formula  symmetry  case  functional  hole mass (harmonic mean over directions) [m_e]
GeSe (germanium monoselenide)  -  2D slab  DFT-LDA  0.280
Cd2 Se3 Zn1  I-4m2  -  GGA-PBE  0.160